DFT results

- tetragonal Ni4Zr3Sb4 in I-42m, no. 121: r2SCAN meta-GGA cell volume per atom 20.1 Å³ per atom
- rhombohedral HgBaO2 in R-3m, no. 166: HSE06 with spin-orbit coupling Eg,dir − Eg (HSE06+SOC) 0.00 eV, SOC-induced band gap narrowing (HSE06) 0.08 eV
- hexagonal TaK3Se5 in P63/m, no. 176: r2SCAN+rVV10 density ρ 4.65 g cm⁻³, energy relative to competing phases 48 meV atom⁻¹, cohesive energy 3.85 eV atom⁻¹, DOS(EF) 0.53 per eV per atom
- rhombohedral Ti2BiKO6 in R3, no. 146: r2SCAN+rVV10 cell volume per atom 12.2 Å³ per atom
- orthorhombic Ta7GeTe2 in Pmma, no. 51: DFT (PBE) formation energy from the elements -0.08 eV atom⁻¹
- monoclinic NbTaLu2O8 in P2, no. 3: r2SCAN meta-GGA formation energy from the elements -3.47 eV atom⁻¹
- tetragonal AcSI in P4/nmm, no. 129: HSE06 hybrid DFT calculated energy band gap 3.82 eV
- Pb2ZrTiO6 in P4mm: r2SCANh formation energy from the elements -2.63 eV atom⁻¹